Simulation summary

monoclinic F₆HgPd₂ (No. 11) by r²SCAN → largest atomic moment 1.31 μB, magnetisation 0.00 T, lead of parallel spins over the best other order -165 meV per magnetic atom